CrMnB (space group Ima2) by DFT (PBE) → theoretical bandgap energy 0.0 eV
SrMnO2 (space group Cmc21), double counting: following, kelvin: 600 by PBEsol+DMFT at 600 K, paramagnetic → Eg (DMFT, paramagnetic) 3.2 eV, max. long-lived local moment mz (DMFT, PM phase) 4.8 μ_B, largest unscreened (instantaneous) local moment along one axis within DMFT 4.80 μ_B